- barium zirconium phosphide BaZrP2 (space group #166), neutral Zr vacancy (VZr), 28-atom cell, chemical potentials of the pure elements: rev-vdW-DF2 (remark: doubtful: it includes the strain energy of another functional's geometry) energy of formation 6.94 eV
- Ta-Co-Al compound Ta2CoAl3 (space group #166), W on the Ta site (WTa), 1 of 8 replaced: HSE ΔE_sub 0.40 eV